DFT results

HSE06+D3 predicts that copper aluminum telluride (CuAlTe$_{2}$) (I$\bar{4}$2d, no. 122) has a calculated band gap of 2.3 eV. In the lab, it shows a band gap of 2.06 eV (approximate).

r²SCAN+U gives Cr1 F6 Tm1 (Fm$\bar{3}$m, no. 225) (remark: 4f levels left out) a calculated band gap of 4.0 eV.

r²SCAN gives Na2BSO4F3 (P-1) a calculated band gap of 6.8 eV.

r²SCAN predicts that As4 Co1 Fe1 (P2/m, no. 10) has a calculated band gap of 0.0 eV.

HSE gives gamma-dimagnesium silicate a calculated band gap of 7.0 eV. In the lab, Mg2SiO4 (forsterite, Pnma) shows a band gap of 8.8 eV.

HSE predicts that Fe9 Ga7 O24 (P1, no. 1) has a calculated band gap of 3.5 eV.

HSE predicts that dipotassium trisulfide (K$_{2}$S$_{3}$) (Cmc2$_{1}$, no. 36) has a calculated band gap of 2.4 eV.

HSE gives xonotlite (Ca$_{6}$Si$_{6}$O$_{17}$(OH)$_{2}$) (P$\bar{1}$, no. 2) a calculated band gap of 6.2 eV.

HSE gives ordered CuTe$_{0.5}$S$_{0.5}$ (Pca2$_{1}$, no. 29) a calculated band gap of 0.6 eV.

DD-RSH-CAM with spin-orbit coupling predicts that Al1 Sb1 Te1 Zn1 (R3m, no. 160) has a calculated band gap of 2.0 eV.

HSE gives Mg3 N4 W1 (I4/mmm, no. 139) a calculated band gap of 0.0 eV.

HSE gives Ag1 I2 Li1 (P3m1, no. 156) a calculated band gap of 3.3 eV.

HSE gives simmonsite Na$_{2}$LiAlF$_{6}$ a calculated band gap of 9.9 eV.

r²SCAN predicts that Al4 Dy1 Fe1 (P2$_{1}$/m, no. 11) (remark: 4f levels left out) has a calculated band gap of 0.0 eV.

HSE gives Li1 P3 Si3 (Pbam, no. 55) a calculated band gap of 2.2 eV.

GW (G₀W₀@HSE06) predicts that Tl2Sr2O5 (Ima2) (start: HSE06) has a calculated band gap of 0.9 eV.